crystal; symmetry; system; method; remark; result
K2HgTiTe4; No. 121; -; DFT (PBE); -; frequency of the lowest Γ-point optical mode (negative values denote imaginary frequencies) 30.35 cm-1
Al5GaP6; P31m; +1.6% biaxial strain in the (0001) plane; r²SCAN+D3(BJ)-ATM; -; frequency of the lowest Γ-point optical mode (negative values denote imaginary frequencies) 103.8 cm-1
AgCuIn4; No. 97; -; PET-MAD-S 1.6 (machine-learned potential); -; frequency of the lowest Γ-point optical mode (negative values denote imaginary frequencies) 48.72 cm-1
ordered AlAs0.5Sb0.5; No. 160; -4.5% [0001] uniaxial strain, lateral dimensions fixed; MACE-MPA-0 (machine-learned potential); -; frequency of the lowest Γ-point optical mode (negative values denote imaginary frequencies) 54.36 cm-1
rock salt columbium carbide; No. 225; ε_biax = -0.8% in the (001) plane; DFT (PBEsol); -; frequency of the lowest Γ-point optical mode (negative values denote imaginary frequencies) 532.5 cm-1
TlCuSnN2; No. 115; -; PET-OMat-S (machine-learned potential); -; frequency of the lowest Γ-point optical mode (negative values denote imaginary frequencies) -63.41 cm-1
ordered Zr0.5Hf0.5Si; No. 11; -; PET-MAD-S 1.6 (machine-learned potential); -; frequency of the lowest Γ-point optical mode (negative values denote imaginary frequencies) 112.7 cm-1
Pd2Ni2GeSi3; Pm; -; PET-OMat-S (machine-learned potential); -; frequency of the lowest Γ-point optical mode (negative values denote imaginary frequencies) 107.5 cm-1
wurtzite cadmium(II) selenide; No. 186; +1.5% uniaxial strain parallel to [0001]; PBE+D3; -; frequency of the lowest Γ-point optical mode (negative values denote imaginary frequencies) 27.08 cm-1
matlockite-type BaFI; No. 129; -2.25% [110] uniaxial strain, lateral dimensions fixed; DFT (PBE); -; "frequency of the lowest Γ-point optical mode (negative values denote imaginary frequencies) 57.70 cm-1; mean high-frequency relative permittivity 3.666; directionally averaged long-wavelength refractive index 1.915"
Al4P2AsSb; No. 6; -; DFT (PBE); -; frequency of the lowest Γ-point optical mode (negative values denote imaginary frequencies) 57.48 cm-1
InBP2; P-4m2; +3% biaxial strain in the (001) plane; DFT (PBE); -; frequency of the lowest Γ-point optical mode (negative values denote imaginary frequencies) 121.1 cm-1
GaAl2Sb3; No. 156; -; PET-OMat-S (machine-learned potential); -; frequency of the lowest Γ-point optical mode (negative values denote imaginary frequencies) 43.93 cm-1
In5AlP2Sb4; No. 156; -; PET-OMAD-S (machine-learned potential); -; frequency of the lowest Γ-point optical mode (negative values denote imaginary frequencies) 23.52 cm-1
perovskite potassium magnesium hydride; -; +1.5% (001) biaxial strain, out-of-plane dimension fixed; PBE+D3; -; frequency of the lowest Γ-point optical mode (negative values denote imaginary frequencies) 176.8 cm-1
HgZnAsI; P3m1; -; PBEsol+D3(BJ); -; frequency of the lowest Γ-point optical mode (negative values denote imaginary frequencies) 10.38 cm-1
KLaIrO4; No. 107; -; SevenNet-l3i5 (machine-learned potential); -; frequency of the lowest Γ-point optical mode (negative values denote imaginary frequencies) 59.81 cm-1
CrW2CN2; No. 44; -; MACE-MPA-0 (machine-learned potential); not the ground state; frequency of the lowest Γ-point optical mode (negative values denote imaginary frequencies) -214.2 cm-1
Cs4SnS4; No. 215; ε_biax = +2.4% in the (001) plane; DFT (PBEsol); -; "frequency of the lowest Γ-point optical mode (negative values denote imaginary frequencies) 24.38 cm-1; mean high-frequency relative permittivity 3.773; directionally averaged long-wavelength refractive index 1.942; signed birefringence (nε − nω) 0.029"
Mn3RhN; No. 221; -; DFT-LDA; -; frequency of the lowest Γ-point optical mode (negative values denote imaginary frequencies) -120.7 cm-1
In3P2As; I-4m2; -; PET-OMAD-S (machine-learned potential); -; frequency of the lowest Γ-point optical mode (negative values denote imaginary frequencies) 55.08 cm-1
α-arsenic; -; -1.2% uniaxial strain parallel to [1-100]; PBE+D3(BJ); -; frequency of the lowest Γ-point optical mode (negative values denote imaginary frequencies) 164.4 cm-1
trigonal trimagnesium diantimonide; -; -2.25% (0001) biaxial strain, out-of-plane dimension fixed; DFT (PBEsol); -; frequency of the lowest Γ-point optical mode (negative values denote imaginary frequencies) 81.03 cm-1
BAlP2; No. 115; +1.5% [110]/[001] shear strain; PET-OMat-S (machine-learned potential); -; frequency of the lowest Γ-point optical mode (negative values denote imaginary frequencies) 200.5 cm-1